Computed values

Calculations on the initial uptake of (benzene)(1,3-cyclohexadiene)ruthenium with no inhibitor on bare W(110) versus amorphous SiO2 with 4.1 OH per nm² (precursor at 10 Pa) with transition-state theory on optB88-vdW//r2SCAN+rVV10 (no better than guessing on published processes) (remark: r2SCAN+rVV10 missed its lab check on sticking probabilities; first steps on ideal surfaces, not a film's selectivity; one patch of a glass that a learned potential made; the limits are for a further step that takes 1 s or no time; the slab has a lower form; this approach missed its lab check on selectivity; uptake on SiO2 may be too low; uptake on W(110) may be too high) yield a lower bound on the base-10 logarithm of the uptake rate on W(110) relative to SiO2 at 150 °C of 0.0, a lower bound on the base-10 logarithm of the uptake rate on W(110) relative to SiO2 at 250 °C of 0.6, a lower bound on the base-10 logarithm of the uptake rate on W(110) relative to SiO2 at 350 °C of 1.3, an upper limit of the common logarithm of the uptake rate on W(110) divided by that on SiO2, 150 °C of 1.1, an upper limit of the common logarithm of the uptake rate on W(110) divided by that on SiO2, 250 °C of 4.5 and an upper limit of the common logarithm of the uptake rate on W(110) divided by that on SiO2, 350 °C of 6.9.